{"formula": "InGaI6", "sg": "C2", "xc": "optB88-vdW", "lowest q = 0 optical phonon frequency ν_opt (minus sign if imaginary) [1/cm]": -39.76}
{"formula": "PdAgH3", "sg": "No. 194", "xc": "LDA", "lowest q = 0 optical phonon frequency ν_opt (minus sign if imaginary) [1/cm]": -495.9}
{"formula": "SnTaTiSe6", "sg": "No. 156", "xc": "r2SCAN+D3(BJ)", "lowest q = 0 optical phonon frequency ν_opt (minus sign if imaginary) [1/cm]": 19.40}
{"formula": "CdMg2CaO4", "sg": "No. 65", "case": "+1.5% biaxial strain in the (001) plane", "xc": "r2SCAN", "remark": "doubtful: two programs disagree under PBEsol", "lowest q = 0 optical phonon frequency ν_opt (minus sign if imaginary) [1/cm]": -27.77}
{"formula": "In4P2AsSb", "sg": "No. 121", "xc": "PET-OMAD-S (machine-learned potential)", "lowest q = 0 optical phonon frequency ν_opt (minus sign if imaginary) [1/cm]": 52.88, "κ_l,avg (300 K) [W/m·K]": 13.80, "lattice contribution to the thermal conductivity normal to the c axis at room temperature [W/m·K]": 14.54, "lattice thermal conductivity parallel to c (300 K) [W/m·K]": 12.32, "isotopically pure lattice thermal conductivity κ_pure at room temperature, averaged over x, y and z [W/m·K]": 13.84}
{"formula": "SnAg2Sb", "sg": "No. 160", "xc": "PBEsol", "lowest q = 0 optical phonon frequency ν_opt (minus sign if imaginary) [1/cm]": 82.89}
{"formula": "LiNaTeO4", "sg": "No. 82", "case": "+2.4% uniaxial strain along [110], other dimensions held", "xc": "HSE06", "lowest q = 0 optical phonon frequency ν_opt (minus sign if imaginary) [1/cm]": 140.4}
{"formula": "AgRbBr2", "sg": "No. 166", "case": "on the lattice of RbKBr2", "xc": "r2SCAN", "lowest q = 0 optical phonon frequency ν_opt (minus sign if imaginary) [1/cm]": -39.39, "direction-averaged optical dielectric constant": 3.028, "zero-frequency electronic refractive index (directional average)": 1.740}
{"formula": "NiIrMnTa", "sg": "No. 47", "case": "on the lattice of VMnIrNi", "xc": "r2SCAN", "lowest q = 0 optical phonon frequency ν_opt (minus sign if imaginary) [1/cm]": 147.6}
{"formula": "CdRuPdIn", "sg": "F-43m", "case": "on the lattice of MgRuPdIn", "xc": "HSE06", "lowest q = 0 optical phonon frequency ν_opt (minus sign if imaginary) [1/cm]": 168.0}
{"formula": "BeCu2SnTe4", "sg": "I-4", "case": "-0.8% uniaxial strain along [100]", "xc": "PBEsol", "lowest q = 0 optical phonon frequency ν_opt (minus sign if imaginary) [1/cm]": 55.44}
{"formula": "Zr4PdAu", "sg": "I422", "xc": "PET-OMAD-S (machine-learned potential)", "lowest q = 0 optical phonon frequency ν_opt (minus sign if imaginary) [1/cm]": 61.21}